Calculated properties

Task: estimate the DFT-r2SCAN result for trigonal MgSnSeO6 (P312).
Answer: electron effective mass m* 0.37 m0

Q: What does mTASK give for K2CaCdBiSb (I212121)?
A: The electron effective mass m* is 0.23 m0.